First-principles data

Formula & Space group & Case & Functional & Remark & Work function Φ [eV] \\
\hline
Ru4Ni3 & C2/m & (001) surface, 7.6 Å film & DFT-HSE06 & - & 4.88 \\
Ru3Ir2Ni & P3m1 & (11-20) surface, 4.0 Å film & DFT-PBEsol & - & 4.73 \\
MgLa2Al & Fm-3m & (110) surface, 10.8 Å film & r2SCAN+SOC & - & 3.04 \\
double perovskite Ba$_2$YMoO$_6$(110) & - & 5.9 Å thin film & DFT-HSE06 & - & 3.14 \\
La$_2$Rh$_2$Ga(110) & Cmce & 5.1 Å thin film & r2SCAN+SOC & - & 3.13 \\
ScTaGa(001) & P4/nmm & 14.9 Å thin film & DFT-HSE06 & - & 3.73 \\
Mo$_4$GaGeC$_2$(11$\bar{2}$0) & P$\bar{6}$m2 & 6.2 Å thin film & DFT-PBEsol & - & 4.17 \\
Nb2W2Mo & Fmm2 & (010) surface, 6.8 Å film & DFT (LDA) & - & 4.56 \\
RhPt$_5$ & - & (100) film, thickness ~10 Å, Ni replacing the outermost Pt atoms & DFT-r2SCAN & doubtful & 4.61 \\
Bi2SbTe & R-3m & (11-20) surface, 9.2 Å film & DFT-r2SCAN & - & 4.24 \\
In2Te & - & (110) film, about 12 Å thick, with Tl for the outermost In & DFT-HSE06 & doubtful: this k-mesh is coarse for a metal & 4.35 \\
Ba$_2$AgCu(010) & P2$_1$/m & 6.9 Å thin film & DFT-HSE06 & - & 2.45 \\
Ta$_2$NbW$_3$(010) & Cmmm & 20.4 Å thin film & HSE12 & - & 4.96 \\
Ta$_4$WRu & - & (110) film, thickness ~9 Å, Fe replacing the outermost Ru atoms & DFT-PBEsol & - & 4.62 \\
Rh$_3$Ni(110) & Pmmm & 4.3 Å thin film & DFT-PBEsol & - & 5.29 \\
Pt$_2$Ga$_2$Al(0001) & P$\bar{3}$m1 & 10.3 Å thin film & rev-vdW-DF2 & doubtful & 4.60 \\
Hf$_5$ZrRu$_6$(010) & Cmmm & 6.8 Å thin film & GAM & - & 4.22 \\
PdNi$_4$ & - & (110) film, roughly 8 Å in thickness, a {210} face of the cubic parent, outermost nickel substituted with cobalt & DFT-r2SCAN & - & 4.33 \\
Y2PdSe & R-3m & (11-20) surface, 5.9 Å film & DFT-PBEsol & - & 3.22 \\
PdFeOTe(101) & P4/nmm & 7.0 Å thin film & DFT-r2SCAN & doubtful & 4.67 \\
double perovskite In$_2$MnNiO$_6$(010) & - & 5.3 Å thin film & DFT-PBEsol & doubtful & 5.20 \\
HfNi$_7$As$_2$(100) & I4/mmm & 7.4 Å thin film & DFT (LDA) & - & 4.40 \\
Cs2TaBr6 & Fm-3m & (110) surface, 3.8 Å film & DFT-r2SCAN & - & 3.58 \\
HfZrCSi & - & (110) film, about 12 Å thick (on the ordered crystal's own axes), with Ti for the outermost Si & DFT-PBEsol & - & 3.40 \\
SrNbO3 & R-3c & (11-20) surface, 11.4 Å film & DFT-r2SCAN & - & 2.58 \\
Hf$_4$IrAs(101) & P4/mcc & 6.3 Å thin film & DFT-PBEsol & doubtful: the differences between the cells may be largely numerical noise or rounding & 3.84 \\
Sc5GeS4 & - & (110) film, about 12 Å thick ({210} on the underlying cubic axes) & DFT-HSE06 & - & 2.45 \\
Co$_2$AgSn$_4$(10$\bar{1}$1) & R$\bar{3}$m & 10.7 Å thin film & DFT-HSE06 & - & 4.40 \\
Au$_2$Sb(11$\bar{2}$0) & P6$_3$/mmc & 6.2 Å thin film & MS-PBEl & - & 4.61 \\
PdV$_2$S$_2$Se$_4$ & C2/m & sheet, number of layers: 1 & rVV10 & - & 5.45 \\
NiFe(101) & I4$_1$/amd & 12.5 Å thin film & DFT-HSE06 & - & 3.97 \\
Ba$_5$Mg(100) & C2/m & 6.8 Å thin film & DFT-PBEsol & - & 2.49 \\